Simulation summary

Calculations on a (122)-oriented surface of ZnBeTe2 (No. 31) (Te-terminated, with Zn2Be2Te2 beneath, from the bulk band edges) with hybrid DFT (HSE06) yield an ionization potential of 5.5 eV.
Calculations on manganese substituting for antimony (Mn_Sb) in Sr3Al3Ge2SbO14 (No. 150) with r²SCAN with HSE06 band edges (remark: further charges may be stable) yield a 300 K emission peak width (FWHM) for capture of a CBM electron by the 0 charge state of 0.59 eV.
Calculations on a (010)-oriented surface of Mg2HgTe3 (No. 9) (MgHgTe2-terminated, with Mg2Te2 beneath) with r²SCAN+rVV10 yield a tensile surface stress τ averaged over in-plane directions of 0.2 N/m.
Calculations on a (10-11)-oriented surface of YCo12B6 (No. 166) (terminated by a half layer of Y, with 2 Co beneath) with DFT (r2SCAN) yield an outward relaxation of surface Y atoms relative to the slab center of -0.38 Å.